- H2O* → OH* + H* on Mo(110) already carrying 12.5 × 10¹⁴ CO/cm², lateral cell area: 1.12 nm²: harmonic transition-state theory on rev-vdW-DF2 (remark: this method missed its lab check on clean surfaces' barriers) log₁₀ of the forward rate constant kf (s⁻¹) at 200 °C 8.0, log₁₀ of the forward rate constant kf (s⁻¹) at 300 °C 9.0, log₁₀ of the forward rate constant kf (s⁻¹) at 400 °C 9.7, log10 kb (s⁻¹ per site, unit coverages) at 300 °C -0.5
- reaction Rh(acac)(cod)* → Rh(cod)* + acac* on Rh(111) precovered with 5.1 O per nm², 1.57 nm² cell, acac: acetylacetonate, cod: 1,5-cyclooctadiene: harmonic transition-state theory on optB88-vdW//rev-vdW-DF2 (remark: the same calculation in rev-vdW-DF2 missed its lab check on clean surfaces' barriers; DFT didn't follow the whole path; may be too fast, as any rise to the separated fragments isn't counted) log₁₀ of the forward rate constant kf (s⁻¹) at 200 °C 11.4, log₁₀ of the forward rate constant kf (s⁻¹) at 300 °C 12.0, log₁₀ of the forward rate constant kf (s⁻¹) at 400 °C 12.4, log10 of the reactive sticking probability at 300 °C, assuming no blocking by the layer 0.0
- CH3CH(CH3)OH* → CH3C(CH3)OH* + H* on Ru(0001) already carrying 5.9 × 10¹⁴ CH3/cm², lateral cell area: 1.02 nm²: harmonic transition-state theory on RPBE//rev-vdW-DF2 (remark: may be too fast, as any rise to the separated fragments isn't counted; the reactant is unbound in this method, so this means little) log₁₀ of the forward rate constant kf (s⁻¹) at 200 °C -5.1, log₁₀ of the forward rate constant kf (s⁻¹) at 300 °C -2.2, log₁₀ of the forward rate constant kf (s⁻¹) at 400 °C -0.1
- surface step Ir(acac)3* → Ir(CH3C(O)CC(CH3)O)(acac)2* + H* on a slab of Ir(211) carrying 5.5 preadsorbed NH per nm², 1.82 nm² cell, acac: acetylacetonate: harmonic transition-state theory on optB88-vdW//rev-vdW-DF2 (remark: the same calculation in rev-vdW-DF2 missed its lab check on clean surfaces' barriers; the layer rearranges into a higher form than its reference, and a lower one may exist; the search may have missed a lower arrangement of the layer; may be too fast, as any rise to the separated fragments isn't counted) log₁₀ of the forward rate constant kf (s⁻¹) at 200 °C 4.7, log₁₀ of the forward rate constant kf (s⁻¹) at 300 °C 6.1, log₁₀ of the forward rate constant kf (s⁻¹) at 400 °C 7.2
- splitting of CHCHCHCHCCH* into CHCHCH* + CHCCH* on the mixed hafnium/nitrogen-terminated HfN(100) surface: harmonic transition-state theory on optB88-vdW//rev-vdW-DF2 (remark: the same calculation in rev-vdW-DF2 missed its lab check on barriers) log₁₀ of the forward rate constant kf (s⁻¹) at 200 °C 0.8, log₁₀ of the forward rate constant kf (s⁻¹) at 300 °C 3.1, log₁₀ of the forward rate constant kf (s⁻¹) at 400 °C 4.7, log10 kb (s⁻¹ per site, unit coverages) at 300 °C 5.3